TcBr₃ (P6₃/mcm) / r2SCAN+rVV10 / largest atomic moment 1.46 μB / magnetisation 0.00 T
YScNi₂P₂ (Pmn2₁) / r2SCAN / formation energy -1.21 eV/atom
NbSeCl3 (P2/c) / r2SCAN+D4 / density 3.63 g/cm³ / energy above competing phases -7 meV/atom
LiGaSnF₆ (Pc) / r2SCAN / density 4.22 g/cm³ / cohesive energy 4.20 eV/atom